Relaxed structures from a DFT study of W substituting for Co at the coincidence interface of Si-terminated CoSi2(111) with two sheets of graphene

They can include metastable forms and reference structures, such as a clean host or a free molecule. Learned potentials proposed many of the starting structures, and made any amorphous part.

A periodic cell (Co31Si64W), relaxed in r2SCAN+rVV10:
96
Lattice="10.6141 0 0 0 10.6141 0 0 0 10.6141" pbc="T T T"
Si 1.281 1.31 1.313
Si 9.299 1.312 1.315
Si 1.285 3.968 1.323
Si 9.296 3.966 1.319
Si 1.312 6.632 1.306
Si 3.963 6.611 1.315
Si 6.616 6.606 1.312
Si 9.269 6.634 1.309
Si 9.29 9.248 1.313
Si 1.289 9.252 1.318
Si 3.98 9.264 1.299
Si 6.601 9.267 1.301
Si 3.832 1.282 1.446
Si 6.741 1.272 1.441
Si 3.866 4.041 1.413
Si 6.712 4.04 1.413
Co 10.596 2.623 2.65
Co 10.597 7.939 2.643
Co 5.291 7.962 2.608
Co 2.647 10.559 2.632
Co 7.936 10.56 2.634
Co 5.288 2.648 2.657
Co 2.608 5.315 2.669
Co 7.97 5.314 2.667
Si 1.307 1.289 3.973
Si 3.964 1.31 3.998
Si 6.614 1.313 3.999
Si 9.274 1.285 3.969
Si 1.3 3.953 3.977
Si 3.955 3.97 3.994
Si 6.623 3.965 3.992
Si 9.28 3.958 3.98
Si 1.291 6.629 3.986
Si 3.972 6.631 3.966
Si 6.609 6.633 3.968
Si 9.288 6.624 3.984
Si 6.619 9.249 3.985
Si 1.309 9.261 3.969
Si 3.961 9.251 3.988
Si 9.273 9.263 3.972
Co 2.628 2.624 5.296
Co 7.952 2.623 5.294
Co 5.291 5.302 5.294
Co 10.597 5.284 5.294
Co 2.635 7.938 5.295
Co 7.946 7.938 5.294
Co 5.29 10.589 5.295
Co 10.597 10.586 5.295
Si 1.307 1.286 6.616
Si 3.963 1.312 6.592
Si 6.617 1.31 6.59
Si 9.273 1.289 6.62
Si 1.299 3.959 6.613
Si 3.958 3.967 6.595
Si 6.622 3.969 6.597
Si 9.282 3.952 6.609
Si 1.293 6.625 6.601
Si 3.971 6.634 6.623
Si 6.611 6.63 6.621
Si 9.287 6.628 6.604
Si 3.965 9.249 6.601
Si 1.307 9.262 6.62
Si 6.618 9.251 6.602
Si 9.273 9.26 6.619
Co 5.29 2.649 7.932
Co 10.598 2.624 7.94
Co 2.61 5.316 7.922
Co 7.972 5.313 7.92
Co 10.598 7.937 7.946
Co 5.291 7.962 7.981
Co 2.645 10.559 7.955
Co 7.935 10.559 7.958
Si 3.837 1.275 9.146
Si 6.745 1.279 9.143
Si 3.865 4.041 9.178
Si 6.715 4.04 9.175
Si 1.281 1.312 9.277
Si 9.302 1.31 9.274
Si 1.286 3.967 9.267
Si 9.294 3.968 9.27
Si 1.309 6.635 9.285
Si 3.965 6.608 9.274
Si 6.616 6.609 9.277
Si 9.271 6.63 9.281
Si 1.293 9.249 9.272
Si 3.979 9.27 9.29
Si 6.604 9.261 9.286
Si 9.29 9.251 9.274
W 5.291 2.542 10.602
Co 2.622 2.648 10.602
Co 7.959 2.647 10.601
Co 5.289 5.226 10.601
Co 10.597 5.301 10.602
Co 2.67 7.964 10.602
Co 7.91 7.962 10.601
Co 10.598 10.589 10.602

A periodic cell (Co31Si64W), relaxed in r2SCAN+rVV10:
96
Lattice="10.6141 0 0 0 10.6141 0 0 0 10.6141" pbc="T T T"
Co 2.549 2.745 0.042
Co 8.045 2.744 0.042
Co 5.297 5.304 0.034
Co 10.605 5.302 0.018
Co 2.55 7.861 0.042
Co 8.045 7.863 0.042
Co 10.606 10.61 0.034
Si 3.986 1.309 1.211
Si 6.607 1.308 1.21
Si 3.987 9.297 1.211
Si 6.607 9.3 1.212
Si 6.645 6.615 1.35
Si 9.292 9.263 1.349
Si 1.308 1.341 1.351
Si 9.291 1.344 1.352
Si 1.285 4.01 1.405
Si 3.951 3.987 1.351
Si 6.643 3.989 1.353
Si 9.312 4.005 1.402
Si 1.286 6.596 1.401
Si 3.949 6.62 1.355
Si 9.31 6.6 1.404
Si 1.306 9.266 1.353
Co 5.298 2.61 2.593
Co 5.298 7.997 2.594
Co 2.687 10.61 2.595
Co 7.912 10.611 2.592
Co 10.606 2.641 2.71
Co 2.651 5.302 2.711
Co 7.944 5.304 2.71
Co 10.607 7.966 2.709
Si 3.979 1.316 3.95
Si 6.62 9.289 3.946
Si 1.341 1.301 3.98
Si 6.617 1.318 3.952
Si 9.259 1.296 3.975
Si 1.327 3.965 4.018
Si 3.995 3.956 3.98
Si 6.604 3.951 3.977
Si 9.27 3.97 4.018
Si 1.326 6.64 4.02
Si 3.996 6.648 3.977
Si 9.272 6.637 4.016
Si 6.601 6.655 3.98
Si 1.343 9.306 3.976
Si 3.978 9.292 3.953
Si 9.256 9.309 3.979
Co 2.667 2.629 5.309
Co 7.933 2.627 5.306
Co 5.301 5.302 5.33
Co 10.606 5.303 5.32
Co 2.667 7.977 5.308
Co 7.932 7.978 5.305
Co 5.3 10.61 5.288
Co 10.607 10.61 5.33
Si 1.338 1.309 6.644
Si 3.98 1.316 6.6
Si 6.621 1.313 6.599
Si 9.26 1.31 6.649
Si 1.326 3.969 6.628
Si 3.986 3.957 6.646
Si 6.613 3.959 6.648
Si 9.273 3.966 6.626
Si 1.326 6.637 6.626
Si 3.986 6.649 6.646
Si 6.615 6.647 6.645
Si 9.27 6.638 6.628
Si 1.337 9.297 6.648
Si 3.981 9.291 6.598
Si 6.619 9.291 6.6
Si 9.261 9.295 6.645
Co 10.605 2.638 7.944
Co 2.656 5.303 7.943
Co 7.942 5.303 7.945
Co 10.607 7.967 7.944
Co 5.3 2.588 8.026
Co 5.298 8.017 8.025
Co 2.707 10.61 8.025
Co 7.892 10.609 8.026
Si 3.678 1.617 9.21
Si 6.917 1.613 9.212
Si 3.679 8.99 9.213
Si 6.915 8.992 9.211
Si 1.258 1.339 9.314
Si 9.339 1.336 9.312
Si 1.285 4.008 9.262
Si 3.956 4.037 9.314
Si 6.64 4.036 9.312
Si 9.311 4.01 9.267
Si 1.284 6.597 9.267
Si 3.958 6.57 9.31
Si 6.639 6.571 9.314
Si 9.313 6.596 9.265
Si 1.258 9.269 9.312
Si 9.338 9.269 9.313
W 5.294 10.612 9.922

A periodic cell (C84Co35Si72W), relaxed in r2SCAN+rVV10 with the first 69 atoms held:
192
Lattice="5.6295 9.7506 0 -11.259 0 0 0 0 20.6422" pbc="T T T"
C -9.938 0.454 15.361
C -2.432 0.453 15.366
C -4.844 0.918 15.366
C -1.091 0.918 15.361
C -7.257 1.382 15.364
C -3.504 1.382 15.369
C -9.669 1.847 15.358
C -5.916 1.847 15.364
C -8.33 2.31 15.364
C -0.823 2.311 15.358
C -3.235 2.775 15.366
C 0.517 2.775 15.361
C -5.648 3.239 15.358
C -1.894 3.239 15.364
C -8.061 3.704 15.366
C -4.308 3.704 15.361
C -6.72 4.168 15.361
C 0.786 4.169 15.366
C -1.627 4.632 15.364
C 2.126 4.632 15.369
C -4.04 5.097 15.358
C -0.287 5.098 15.364
C -6.452 5.561 15.358
C -2.7 5.56 15.364
C -5.112 6.025 15.361
C 2.394 6.025 15.366
C -0.019 6.489 15.358
C 3.735 6.489 15.364
C -2.432 6.954 15.366
C 1.321 6.954 15.361
C -4.844 7.419 15.366
C -1.091 7.419 15.361
C -3.504 7.883 15.369
C 4.002 7.883 15.364
C -5.916 8.348 15.364
C 1.59 8.347 15.358
C -0.823 8.812 15.358
C 2.929 8.811 15.364
C -3.236 9.276 15.366
C 0.517 9.275 15.361
C -1.895 9.74 15.364
C 5.611 9.74 15.358
Si -9.134 0.296 18.769
Si -5.378 0.299 18.769
Si -1.629 0.3 18.769
Si -3.504 3.547 18.769
Si 0.252 3.55 18.769
Si -7.258 3.551 18.769
Si -5.378 6.8 18.769
Si -1.629 6.801 18.769
Si 2.125 6.797 18.769
Co -9.133 2.464 19.424
Co -5.382 2.466 19.424
Co -1.626 2.467 19.424
Co -7.255 5.717 19.424
Co -3.503 5.714 19.424
Co 0.248 5.716 19.424
Co -5.382 8.966 19.424
Co -1.626 8.968 19.424
Co 2.126 8.964 19.424
Si -7.257 1.382 20.189
Si -3.504 1.382 20.186
Si 0.249 1.382 20.189
Si -5.38 4.632 20.189
Si -1.627 4.632 20.189
Si 2.126 4.632 20.186
Si -3.504 7.883 20.186
Si 0.249 7.883 20.189
Si 4.002 7.883 20.189
Si -9.127 2.467 1.067
Si -5.394 2.475 1.069
Si -1.625 2.472 1.064
Si -7.254 5.713 1.066
Si -3.504 5.724 1.069
Si 0.248 5.717 1.066
Si -5.372 8.963 1.065
Si -1.634 8.965 1.07
Si 2.122 8.963 1.063
Co -3.516 1.39 1.827
Co 0.262 1.386 1.83
Co -1.625 4.634 1.847
Co 2.125 4.635 1.837
Co 0.25 7.882 1.846
Co 4.007 7.874 1.83
Co -7.266 1.375 1.855
Co -5.377 4.646 1.854
Co -3.509 7.887 1.86
Si -1.624 0.3 2.489
Si -9.141 0.299 2.626
Si -5.386 0.298 2.584
Si -7.256 3.55 2.559
Si 0.255 3.548 2.58
Si -3.505 3.555 2.586
Si -5.383 6.807 2.626
Si -1.63 6.802 2.573
Si 2.13 6.797 2.58
Si -3.563 1.409 4.111
Si 0.244 1.377 4.125
Si -1.62 4.633 4.14
Si 2.147 4.612 4.133
Si 0.245 7.864 4.14
Si 3.999 7.878 4.126
Si -7.281 1.345 4.159
Si -5.367 4.66 4.158
Si -3.523 7.886 4.167
Co -1.684 0.324 4.745
Co -7.227 3.525 4.845
Co -5.397 0.275 4.898
Co 0.268 3.541 4.886
Co -3.497 3.564 4.898
Co -1.636 6.797 4.871
Co 2.138 6.776 4.885
Co -9.183 0.288 4.96
Co -5.402 6.837 4.961
Si -1.615 2.497 5.607
Si 0.236 5.718 5.641
Si 2.098 8.93 5.607
Si -5.351 2.443 5.654
Si -9.108 2.47 5.668
Si -7.252 5.682 5.669
Si -3.511 5.734 5.673
Si -1.653 8.954 5.673
Si -5.457 9.004 5.761
Si -1.815 0.398 6.9
Si -7.144 3.478 7.11
Si -5.329 0.236 7.204
Si -3.427 3.525 7.204
Si 0.302 3.558 7.167
Si 2.139 6.738 7.167
Si -1.627 6.792 7.158
Si -9.173 0.308 7.272
Si -5.414 6.82 7.273
Co -3.479 5.724 7.949
Co 0.23 5.719 7.926
Co -1.629 8.93 7.949
Co -1.504 2.336 7.962
Co -5.306 2.416 7.955
Co -8.998 2.538 7.959
Co -7.258 5.555 7.961
Co 2.29 8.913 7.962
W -5.801 9.204 8.322
Si -7.194 1.346 8.596
Si -3.478 1.36 8.589
Si -5.322 4.587 8.587
Si -1.608 4.564 8.576
Si 2.069 4.66 8.603
Si 0.312 7.889 8.57
Si -3.61 7.938 8.653
Si 0.497 1.719 8.882
Si 3.827 7.493 8.89
C -6.234 0.375 12.016
C -2.481 0.376 12.032
C -8.647 0.84 12.032
C -4.894 0.84 12.017
C -7.306 1.305 12.017
C -9.718 1.769 12.048
C -2.213 1.769 12.029
C -4.626 2.233 12.017
C -0.873 2.234 12.043
C -7.038 2.698 12.022
C -3.286 2.698 12.018
C -5.698 3.161 12.023
C 1.809 3.162 12.043
C -8.11 3.626 12.034
C -0.604 3.626 12.032
C -3.018 4.091 12.018
C 0.736 4.09 12.036
C -5.429 4.554 12.032
C -1.677 4.555 12.017
C -7.842 5.019 12.041
C -4.089 5.019 12.028
C -6.502 5.483 12.045
C 1.003 5.484 12.032
C -1.408 5.949 12.019
C 2.344 5.947 12.038
C -3.82 6.412 12.033
C -0.069 6.412 12.027
C -2.481 6.877 12.024
C -4.893 7.339 12.047
C 2.611 7.34 12.038
C 0.2 7.805 12.026
C 3.953 7.804 12.046
C -2.212 8.27 12.027
C 1.54 8.27 12.03
C -4.625 8.733 12.046
C -0.873 8.734 12.024
C -3.285 9.198 12.034
C 4.221 9.199 12.045
C 1.808 9.662 12.024
C 0.2 1.305 12.054
C -6.233 6.875 12.052
C 5.561 9.661 12.051

A periodic cell (C84Co35Si72W), relaxed in r2SCAN+rVV10 with the first 69 atoms held:
192
Lattice="5.6295 9.7506 0 -11.259 0 0 0 0 20.6422" pbc="T T T"
C -9.938 0.454 15.361
C -2.432 0.453 15.366
C -4.844 0.918 15.366
C -1.091 0.918 15.361
C -7.257 1.382 15.364
C -3.504 1.382 15.369
C -9.669 1.847 15.358
C -5.916 1.847 15.364
C -8.33 2.31 15.364
C -0.823 2.311 15.358
C -3.235 2.775 15.366
C 0.517 2.775 15.361
C -5.648 3.239 15.358
C -1.894 3.239 15.364
C -8.061 3.704 15.366
C -4.308 3.704 15.361
C -6.72 4.168 15.361
C 0.786 4.169 15.366
C -1.627 4.632 15.364
C 2.126 4.632 15.369
C -4.04 5.097 15.358
C -0.287 5.098 15.364
C -6.452 5.561 15.358
C -2.7 5.56 15.364
C -5.112 6.025 15.361
C 2.394 6.025 15.366
C -0.019 6.489 15.358
C 3.735 6.489 15.364
C -2.432 6.954 15.366
C 1.321 6.954 15.361
C -4.844 7.419 15.366
C -1.091 7.419 15.361
C -3.504 7.883 15.369
C 4.002 7.883 15.364
C -5.916 8.348 15.364
C 1.59 8.347 15.358
C -0.823 8.812 15.358
C 2.929 8.811 15.364
C -3.236 9.276 15.366
C 0.517 9.275 15.361
C -1.895 9.74 15.364
C 5.611 9.74 15.358
Si -9.134 0.296 18.769
Si -5.378 0.299 18.769
Si -1.629 0.3 18.769
Si -3.504 3.547 18.769
Si 0.252 3.55 18.769
Si -7.258 3.551 18.769
Si -5.378 6.8 18.769
Si -1.629 6.801 18.769
Si 2.125 6.797 18.769
Co -9.133 2.464 19.424
Co -5.382 2.466 19.424
Co -1.626 2.467 19.424
Co -7.255 5.717 19.424
Co -3.503 5.714 19.424
Co 0.248 5.716 19.424
Co -5.382 8.966 19.424
Co -1.626 8.968 19.424
Co 2.126 8.964 19.424
Si -7.257 1.382 20.189
Si -3.504 1.382 20.186
Si 0.249 1.382 20.189
Si -5.38 4.632 20.189
Si -1.627 4.632 20.189
Si 2.126 4.632 20.186
Si -3.504 7.883 20.186
Si 0.249 7.883 20.189
Si 4.002 7.883 20.189
Si -9.137 2.468 1.067
Si -5.384 2.466 1.069
Si -1.624 2.472 1.067
Si -7.26 5.718 1.066
Si -3.504 5.716 1.061
Si 0.251 5.715 1.067
Si -5.387 8.97 1.056
Si -1.628 8.966 1.061
Si 2.123 8.959 1.067
Co -3.501 1.379 1.839
Co -5.381 4.637 1.849
Co 2.126 4.633 1.846
Co -3.509 7.886 1.825
Co -7.264 1.379 1.851
Co 0.247 1.381 1.85
Co -1.627 4.642 1.853
Co 0.24 7.879 1.853
Co 4.002 7.884 1.85
Si -9.136 0.319 2.611
Si -5.378 0.3 2.573
Si -1.634 0.301 2.593
Si -7.258 3.548 2.591
Si -3.503 3.545 2.572
Si 0.249 3.551 2.59
Si -5.4 6.787 2.607
Si -1.62 6.794 2.622
Si 2.122 6.798 2.59
Si -3.52 7.882 4.005
Si -7.264 1.396 4.144
Si -3.487 1.364 4.133
Si 0.269 1.401 4.132
Si -5.402 4.618 4.141
Si -1.613 4.639 4.145
Si 2.125 4.624 4.144
Si 3.987 7.842 4.132
Si 0.243 7.855 4.146
Co -9.126 0.3 4.936
Co -5.358 0.299 4.869
Co -1.632 0.292 4.907
Co -7.266 3.546 4.905
Co -3.499 3.515 4.869
Co 0.249 3.553 4.902
Co -5.385 6.776 4.931
Co 2.114 6.783 4.901
Co -1.665 6.811 4.966
Si -5.492 9.017 5.572
Si -9.131 2.474 5.677
Si -5.382 2.457 5.655
Si -1.625 2.463 5.661
Si -3.523 5.545 5.678
Si -7.272 5.697 5.676
Si 0.253 5.704 5.672
Si 2.119 8.951 5.66
Si -1.494 9.051 5.68
W -3.541 7.897 6.481
Si -5.351 0.283 7.207
Si -1.564 0.251 7.232
Si -7.264 3.543 7.209
Si -3.483 3.517 7.206
Si 0.266 3.544 7.196
Si 2.129 6.772 7.196
Si -9.097 0.409 7.327
Si -5.47 6.702 7.318
Si -1.483 6.706 7.276
Co -5.368 2.449 7.938
Co -1.619 2.41 7.955
Co -9.124 2.452 8.007
Co -7.25 5.7 8.006
Co -3.483 5.678 8.033
Co 0.295 5.679 7.989
Co -1.588 8.95 8.036
Co 2.167 8.971 7.953
Si -7.179 1.396 8.64
Si -3.517 1.38 8.583
Si 0.236 1.478 8.638
Si -5.363 4.546 8.631
Si -1.602 4.554 8.642
Si 3.904 7.833 8.638
Si 0.324 7.883 8.637
Si 2.155 4.606 8.667
Si -3.047 7.609 9.049
C -6.203 0.437 12.04
C -2.451 0.438 12.016
C -8.617 0.903 12.044
C -4.864 0.902 12.025
C -7.276 1.367 12.033
C 0.23 1.367 12.032
C -9.688 1.831 12.039
C -2.183 1.831 12.021
C -4.596 2.295 12.025
C -0.843 2.296 12.03
C -7.008 2.76 12.028
C -3.256 2.76 12.024
C -5.668 3.223 12.032
C 1.839 3.223 12.033
C -8.08 3.688 12.03
C -0.574 3.687 12.032
C -2.988 4.152 12.038
C 0.766 4.152 12.034
C -5.4 4.617 12.041
C -1.647 4.616 12.039
C -7.812 5.082 12.032
C -6.473 5.546 12.04
C 1.033 5.545 12.038
C 2.374 6.01 12.031
C -6.204 6.937 12.038
C 2.641 7.402 12.027
C 3.982 7.866 12.021
C 1.571 8.331 12.034
C -4.595 8.795 12.047
C 4.251 9.26 12.018
C 1.839 9.724 12.024
C 5.591 9.724 12.029
C -4.059 5.081 12.056
C -1.377 6.01 12.062
C -3.791 6.472 12.077
C -0.038 6.473 12.054
C -2.45 6.938 12.085
C -4.864 7.401 12.055
C 0.23 7.867 12.053
C -2.181 8.333 12.085
C -0.843 8.796 12.066
C -3.255 9.261 12.063

A periodic cell (C84Co36Si72), relaxed in r2SCAN+rVV10 with the first 69 atoms held:
192
Lattice="5.6295 9.7506 0 -11.259 0 0 0 0 20.6422" pbc="T T T"
C -9.938 0.454 15.361
C -2.432 0.453 15.366
C -4.844 0.918 15.366
C -1.091 0.918 15.361
C -7.257 1.382 15.364
C -3.504 1.382 15.369
C -9.669 1.847 15.358
C -5.916 1.847 15.364
C -8.33 2.31 15.364
C -0.823 2.311 15.358
C -3.235 2.775 15.366
C 0.517 2.775 15.361
C -5.648 3.239 15.358
C -1.894 3.239 15.364
C -8.061 3.704 15.366
C -4.308 3.704 15.361
C -6.72 4.168 15.361
C 0.786 4.169 15.366
C -1.627 4.632 15.364
C 2.126 4.632 15.369
C -4.04 5.097 15.358
C -0.287 5.098 15.364
C -6.452 5.561 15.358
C -2.7 5.56 15.364
C -5.112 6.025 15.361
C 2.394 6.025 15.366
C -0.019 6.489 15.358
C 3.735 6.489 15.364
C -2.432 6.954 15.366
C 1.321 6.954 15.361
C -4.844 7.419 15.366
C -1.091 7.419 15.361
C -3.504 7.883 15.369
C 4.002 7.883 15.364
C -5.916 8.348 15.364
C 1.59 8.347 15.358
C -0.823 8.812 15.358
C 2.929 8.811 15.364
C -3.236 9.276 15.366
C 0.517 9.275 15.361
C -1.895 9.74 15.364
C 5.611 9.74 15.358
Si -9.134 0.296 18.769
Si -5.378 0.299 18.769
Si -1.629 0.3 18.769
Si -3.504 3.547 18.769
Si 0.252 3.55 18.769
Si -7.258 3.551 18.769
Si -5.378 6.8 18.769
Si -1.629 6.801 18.769
Si 2.125 6.797 18.769
Co -9.133 2.464 19.424
Co -5.382 2.466 19.424
Co -1.626 2.467 19.424
Co -7.255 5.717 19.424
Co -3.503 5.714 19.424
Co 0.248 5.716 19.424
Co -5.382 8.966 19.424
Co -1.626 8.968 19.424
Co 2.126 8.964 19.424
Si -7.257 1.382 20.189
Si -3.504 1.382 20.186
Si 0.249 1.382 20.189
Si -5.38 4.632 20.189
Si -1.627 4.632 20.189
Si 2.126 4.632 20.186
Si -3.504 7.883 20.186
Si 0.249 7.883 20.189
Si 4.002 7.883 20.189
Si -9.138 2.464 1.065
Si -5.386 2.466 1.071
Si -1.62 2.467 1.068
Si -7.259 5.718 1.064
Si -3.505 5.713 1.066
Si 0.249 5.715 1.063
Si -5.387 8.968 1.065
Si -1.629 8.965 1.066
Si 2.126 8.956 1.069
Co -3.498 1.377 1.84
Co 2.126 4.632 1.847
Co -3.507 7.882 1.817
Co -7.269 1.378 1.856
Co 0.252 1.38 1.854
Co -5.384 4.641 1.855
Co -1.625 4.638 1.851
Co 0.242 7.877 1.851
Co 4.005 7.879 1.853
Si -9.138 0.301 2.607
Si -5.381 0.298 2.571
Si -1.628 0.297 2.603
Si -7.258 3.548 2.58
Si -3.503 3.547 2.571
Si 0.252 3.55 2.582
Si -5.387 6.797 2.607
Si -1.627 6.796 2.599
Si 2.124 6.795 2.58
Si -3.514 7.876 4.036
Si -3.483 1.358 4.136
Si 0.253 1.38 4.139
Si -1.627 4.633 4.146
Si 2.116 4.624 4.141
Si 0.238 7.862 4.147
Si 3.995 7.859 4.139
Si -7.278 1.373 4.153
Si -5.394 4.636 4.152
Co -9.154 0.236 4.949
Co -5.362 0.301 4.864
Co -1.626 0.284 4.922
Co -7.271 3.544 4.883
Co -3.508 3.512 4.863
Co 0.245 3.544 4.889
Co -5.347 6.827 4.949
Co -1.69 6.822 4.938
Co 2.116 6.785 4.888
Si -5.388 2.457 5.644
Si -3.514 5.607 5.628
Si -5.448 8.991 5.623
Si -1.55 9.008 5.627
Si -9.136 2.455 5.657
Si -1.638 2.462 5.657
Si -7.261 5.704 5.656
Si 0.235 5.71 5.656
Si 2.111 8.956 5.657
Co -3.559 7.9 6.432
Si -9.16 0.338 7.241
Si -5.387 0.28 7.182
Si -1.579 0.255 7.226
Si -7.28 3.548 7.184
Si -3.502 3.542 7.181
Si 0.247 3.543 7.187
Si -1.553 6.741 7.236
Si -5.441 6.785 7.243
Si 2.117 6.782 7.187
Co -5.387 2.454 7.929
Co -3.528 5.763 7.904
Co -1.693 8.942 7.904
Co 2.137 8.977 7.949
Co -9.14 2.432 7.968
Co -1.644 2.426 7.95
Co -7.245 5.715 7.966
Co 0.273 5.687 7.953
Si -7.219 1.377 8.575
Si -3.542 1.389 8.56
Si 0.226 1.448 8.604
Si -5.37 4.581 8.568
Si -1.645 4.605 8.588
Si 2.145 4.606 8.616
Si 3.921 7.848 8.607
Si 0.251 7.889 8.582
Si -3.31 7.757 8.862
C -6.258 0.388 12.008
C -2.505 0.388 12.003
C -8.672 0.853 12.016
C -4.918 0.852 12.003
C -7.331 1.317 12.006
C 0.176 1.318 12.016
C -9.743 1.782 12.018
C -2.237 1.782 12.004
C -4.65 2.246 12.003
C -0.897 2.246 12.012
C -7.062 2.711 12.007
C -3.31 2.71 12.002
C -5.722 3.174 12.009
C 1.784 3.174 12.013
C -8.135 3.639 12.01
C -0.628 3.638 12.008
C -3.042 4.103 12.006
C 0.712 4.102 12.01
C -5.454 4.567 12.015
C -1.701 4.567 12.005
C -7.867 5.032 12.012
C -4.114 5.031 12.018
C -6.527 5.496 12.018
C 0.979 5.495 12.012
C -1.432 5.96 12.017
C 2.32 5.96 12.01
C -3.845 6.424 12.03
C -0.093 6.424 12.019
C -6.258 6.888 12.017
C -2.505 6.889 12.03
C -4.918 7.352 12.026
C 2.587 7.353 12.008
C 0.176 7.817 12.018
C 3.928 7.817 12.007
C -2.237 8.283 12.033
C 1.516 8.282 12.011
C -4.65 8.746 12.024
C -0.897 8.746 12.023
C -3.309 9.211 12.028
C 4.197 9.211 12.006
C 1.784 9.674 12.004
C 5.537 9.674 12.015

A periodic cell (C84Co35Si72W), relaxed in r2SCAN+rVV10 with the first 69 atoms held:
192
Lattice="5.6295 9.7506 0 -11.259 0 0 0 0 20.6422" pbc="T T T"
C -9.938 0.454 15.361
C -2.432 0.453 15.366
C -4.844 0.918 15.366
C -1.091 0.918 15.361
C -7.257 1.382 15.364
C -3.504 1.382 15.369
C -9.669 1.847 15.358
C -5.916 1.847 15.364
C -8.33 2.31 15.364
C -0.823 2.311 15.358
C -3.235 2.775 15.366
C 0.517 2.775 15.361
C -5.648 3.239 15.358
C -1.894 3.239 15.364
C -8.061 3.704 15.366
C -4.308 3.704 15.361
C -6.72 4.168 15.361
C 0.786 4.169 15.366
C -1.627 4.632 15.364
C 2.126 4.632 15.369
C -4.04 5.097 15.358
C -0.287 5.098 15.364
C -6.452 5.561 15.358
C -2.7 5.56 15.364
C -5.112 6.025 15.361
C 2.394 6.025 15.366
C -0.019 6.489 15.358
C 3.735 6.489 15.364
C -2.432 6.954 15.366
C 1.321 6.954 15.361
C -4.844 7.419 15.366
C -1.091 7.419 15.361
C -3.504 7.883 15.369
C 4.002 7.883 15.364
C -5.916 8.348 15.364
C 1.59 8.347 15.358
C -0.823 8.812 15.358
C 2.929 8.811 15.364
C -3.236 9.276 15.366
C 0.517 9.275 15.361
C -1.895 9.74 15.364
C 5.611 9.74 15.358
Si -9.134 0.296 18.769
Si -5.378 0.299 18.769
Si -1.629 0.3 18.769
Si -3.504 3.547 18.769
Si 0.252 3.55 18.769
Si -7.258 3.551 18.769
Si -5.378 6.8 18.769
Si -1.629 6.801 18.769
Si 2.125 6.797 18.769
Co -9.133 2.464 19.424
Co -5.382 2.466 19.424
Co -1.626 2.467 19.424
Co -7.255 5.717 19.424
Co -3.503 5.714 19.424
Co 0.248 5.716 19.424
Co -5.382 8.966 19.424
Co -1.626 8.968 19.424
Co 2.126 8.964 19.424
Si -7.257 1.382 20.189
Si -3.504 1.382 20.186
Si 0.249 1.382 20.189
Si -5.38 4.632 20.189
Si -1.627 4.632 20.189
Si 2.126 4.632 20.186
Si -3.504 7.883 20.186
Si 0.249 7.883 20.189
Si 4.002 7.883 20.189
Si -9.134 2.465 1.063
Si -5.363 2.463 1.07
Si -1.634 2.463 1.068
Si -7.254 5.716 1.068
Si -3.503 5.702 1.066
Si 0.247 5.713 1.067
Si -5.388 8.96 1.063
Si -1.62 8.96 1.063
Si 2.129 8.967 1.069
Co -7.243 1.383 1.828
Co 0.24 1.379 1.835
Co -5.378 4.628 1.847
Co -1.626 4.627 1.848
Co 2.123 4.628 1.843
Co -3.502 7.869 1.82
Co 0.25 7.88 1.844
Co 4.001 7.885 1.849
Co -3.491 1.375 1.862
Si -9.131 0.292 2.499
Si -5.371 0.296 2.585
Si -1.62 0.293 2.627
Si -7.255 3.546 2.581
Si -3.503 3.543 2.596
Si 0.247 3.541 2.583
Si -5.379 6.796 2.578
Si -1.629 6.794 2.579
Si 2.128 6.795 2.57
Si -7.214 1.389 4.113
Si 0.245 1.366 4.131
Si -5.399 4.621 4.147
Si -1.644 4.615 4.145
Si 2.109 4.616 4.136
Si -3.522 7.864 4.114
Si 0.24 7.865 4.138
Si 3.987 7.875 4.149
Si -3.477 1.364 4.172
Co -9.095 0.304 4.758
Co -5.366 0.28 4.894
Co -7.269 3.533 4.89
Co -3.52 3.549 4.905
Co 0.227 3.524 4.888
Co -5.401 6.798 4.88
Co -1.653 6.784 4.884
Co 2.109 6.786 4.87
Co -1.581 0.269 4.964
Si -9.154 2.465 5.624
Si -7.286 5.701 5.642
Si 0.242 5.694 5.631
Si -1.602 8.941 5.613
Si -5.391 2.446 5.668
Si -1.649 2.452 5.678
Si -3.532 5.716 5.672
Si 2.138 8.945 5.665
Si -5.308 8.952 5.723
Si -8.988 0.355 6.929
Si -5.492 6.737 7.144
Si -1.64 6.761 7.147
Si -5.41 0.25 7.204
Si -7.326 3.497 7.189
Si 0.208 3.505 7.187
Si -3.559 3.58 7.207
Si 2.095 6.767 7.162
Si -1.55 0.249 7.27
Co -7.34 5.661 7.933
Co 0.226 5.676 7.91
Co 2.134 8.928 7.939
Co -9.216 2.314 7.974
Co -5.409 2.439 7.957
Co -1.714 2.477 7.961
Co -3.592 5.785 7.998
Co -1.737 8.938 7.969
W -4.904 8.902 8.298
Si -3.546 1.345 8.575
Si -7.236 1.384 8.605
Si 2.074 4.526 8.584
Si -5.453 4.583 8.593
Si -1.681 4.644 8.572
Si 0.214 7.861 8.562
Si 4.037 7.86 8.659
Si 0.051 1.489 8.797
Si -2.986 7.552 9.141
C -6.304 0.458 12.034
C -2.552 0.458 12.034
C -8.718 0.924 12.05
C -4.964 0.922 12.024
C -7.377 1.387 12.032
C -9.789 1.852 12.049
C -2.284 1.852 12.033
C -4.697 2.315 12.021
C -0.944 2.316 12.044
C -7.109 2.78 12.024
C -3.356 2.78 12.022
C -5.769 3.243 12.026
C 1.738 3.244 12.032
C -8.181 3.708 12.025
C -0.674 3.708 12.03
C -3.089 4.173 12.026
C 0.665 4.173 12.027
C -5.501 4.636 12.037
C -1.747 4.637 12.025
C -7.913 5.102 12.027
C -4.161 5.1 12.045
C -6.574 5.565 12.041
C 0.933 5.565 12.023
C -1.477 6.029 12.038
C 2.273 6.03 12.023
C -0.139 6.494 12.034
C 2.541 7.423 12.028
C 0.129 7.888 12.038
C 3.881 7.887 12.04
C 1.47 8.352 12.031
C 4.15 9.28 12.049
C 1.738 9.744 12.028
C 0.129 1.387 12.057
C -3.895 6.492 12.067
C -6.306 6.957 12.052
C -2.552 6.958 12.056
C -4.966 7.421 12.069
C -2.283 8.355 12.068
C -4.698 8.816 12.066
C -0.943 8.817 12.051
C -3.357 9.282 12.068
C 5.489 9.744 12.064
